First-principles data

Tl3SiTe3 (space group P-1); r²SCAN; K_0 15 GPa
La2ZnO4 (space group Pnma); r²SCAN; K_0 94 GPa
Y3Ni6Al2 (space group Im-3m); r²SCAN; K_0 110 GPa
Cs2Mg2W3O12 (space group P213); r²SCAN; K_0 44 GPa